{"formula": "GaAlAsSb(010) surface", "sg": "Cm, no. 8", "case": "d_slab = 10.5 Å", "xc": "DFT-PBE", "specific surface energy [J/m2]": 0.5}
{"formula": "CaPbF4", "sg": "P21/m", "case": "O substituting for F (site 1 of 4), 12.5% O", "xc": "DFT-PBE", "net magnetic moment of the simulation cell (spin only) [μ_B]": 0.987, "largest local magnetic moment (spin contribution) [μ_B]": 0.458}
{"formula": "SnGeSeTe(11-20) surface", "sg": "R3m, no. 160", "case": "d_slab = 8.4 Å", "xc": "DFT (LDA)", "electron affinity [eV]": 4.2}
{"formula": "MgBi", "case": "slab cut parallel to the (11-20) plane, ~9 Å thick, outermost Mg replaced by Cd", "xc": "DFT-PBE", "electronic DOS in a window of about ±0.2 eV centered on the Fermi energy [states/eV per atom]": 0.298}